Q: What does PBEsol give for Ti₂Co₃Pt₃ [R3̄m, No. 166]?
A: The bulk elastic modulus is 237 GPa.

Task: estimate the PET-OMAD-S+D3(BJ) (machine-learned potential) result for Ga₅P₂As₃ [Imm2, No. 44].
Answer: bulk elastic modulus 75 GPa

Task: estimate the PBEsol result for SrCa₃Cu₂Sb₂ [P4̄m2, No. 115].
Answer: bulk elastic modulus 43 GPa

Q: What does r²SCAN give for TaNi₂Zn [P4/mmm, No. 123]?
A: The bulk elastic modulus is 192 GPa.

Q: What does EAM (force field) give for Pt₆Ni₂Al [C2/m, No. 12]?
A: The bulk elastic modulus is 242 GPa.

Task: estimate the CHGNet 0.3.0 (machine-learned potential) result for Na₃MoO₃F₃ [R3, No. 146].
Answer: bulk elastic modulus 38 GPa

Task: estimate the EAM (force field) result for W₆Mo [I4/mmm, No. 139].
Answer: bulk elastic modulus 299 GPa

Task: estimate the HSE06 result for W₄PtCuAl₁₀ [I4/mmm, No. 139].
Answer: bulk elastic modulus 172 GPa